monoclinic Mg7AgSi4 (Cm), dopant pair: middle; DFT (PBEsol); density of states within about 0.4 eV of the Fermi level: 0.297 states/eV per atom
TaV3CrRh (Pm); DFT (PBEsol); volume: 13.5 Å³/atom
hexagonal Sc2PBi (P6_3/mmc); r²SCAN+SOC; density of states within about 0.2 eV of the Fermi level: 0.455 states/eV per atom
tetragonal Ca5Ag4Zn (P4/mmm); MACE-MPA-0 (machine-learned potential) (remark: without LO-TO splitting); highest zone-center phonon: 157 cm-1
tetragonal Sc2Pt2In (P4/mbm), In_Sc^0, periodic cell with 30 atoms; r²SCAN+D3(BJ)+SOC; density of states within about 0.4 eV of the Fermi level: 0.556 states/eV per atom
GdAu2Si2 (I4/mmm), (100) surface, 4.2 Å film; PBEsol+SOC; magnetic moment: 1.40 μB/atom
LaHfGe3 (P63/mmc); DFT (r2SCAN); formation energy: -0.76 eV/atom
L21 ZrNi2In(110) surface, 6.6 Å slab; DFT (r2SCAN); mean distance to the nearest neighbour: 2.616 Å; distance between the film's outermost nuclei: 4.546 Å; shortest distance between two atoms: 2.566 Å
Rb2CuF5 (P4/mmm), neutral Cu interstitial, 32-atom cell; optPBE-vdW; net spin moment of the cell: 1 μB; largest spin moment on one atom: 0.906 μB
trigonal In2GaPSb2(11-20) surface (P3m1), 6.5 Å slab; DFT (r2SCAN); ionization potential: 4.99 eV
Mg2HfZn3, (101) film, about 12 Å thick ({310} on the underlying cubic axes); optB88-vdW; density of states within about 0.2 eV of the Fermi level: 0.508 states/eV per atom
cubic CaMgAgGa(110) surface (F-43m), 7.3 Å slab; DFT (PBEsol); surface energy: 0.80 J/m2
cubic FrK2As(110) surface (Fm-3m), 8.8 Å slab; mBEEF; electron affinity: 2.49 eV
Ga23GeSe12S12 (P31m); r²SCAN+D3(BJ) (remark: doubtful); largest spin moment on one atom: 0.051 μB
monoclinic RuIr3 (C2/m), In_Ir (site 3 of 3), substituted fraction x = 1/24; DFT (LDA) (remark: doubtful: it includes the strain energy of another functional's geometry); substitution energy: 0.64 eV
wolframite-type ScTaO4(110) surface, 7.3 Å slab; TASK; ionization potential: 6.91 eV
trigonal ordered Ga0.25Al0.75P0.75As0.25(11-20) surface (P3m1), 3.9 Å slab; PET-MAD-S 1.6 (machine-learned potential); surface energy: 0.70 J/m2
tetragonal Zr2Si(100) surface (I4/mmm), 5.8 Å slab; DFT (LDA); density of states within about 0.2 eV of the Fermi level: 1.137 states/eV per atom
orthorhombic Mg2Rh3In(010) surface (Cmmm), 13.2 Å slab; DFT (PBEsol); work function: 4.38 eV
hexagonal La3RuIn(10-10) surface (P6_3/mmc), 13.0 Å slab; DFT (r2SCAN); density of states within about 0.2 eV of the Fermi level: 0.729 states/eV per atom
Ca4PtAu, thin film exposing the (101) face, film thickness ~12 Å, {111}-oriented with respect to the parent cubic axes, Mg in place of the outermost Ca; hybrid DFT (HSE06); density of states within about 0.2 eV of the Fermi level: 0.306 states/eV per atom
D019 WCo3 (P6_3/mmc), Hf_W, substituted fraction x = 1/6; DFT (PBEsol); density of states within about 0.4 eV of the Fermi level: 0.892 states/eV per atom; spin polarisation near the Fermi level: -2.79 %
MoCr2 (P63/mmc), (10-10) surface, 12.4 Å film; hybrid DFT (HSE06) (remark: doubtful: it includes the strain energy of another functional's geometry); surface energy: 3.20 J/m2
hexagonal Ti3Pt3Ge2Si (P-62m); PBEsol+DMFT; largest lasting moment of a d shell in the paramagnet: 0.164 μB; largest instantaneous moment of a d shell: 1.646 μB; mass enhancement of the quasiparticles: 1.177